DFT results

According to r²SCAN+rVV10, Mg2Hf3Se8 (P213) has a modulus of rigidity of 22 GPa and an elastic modulus (E) of 58 GPa.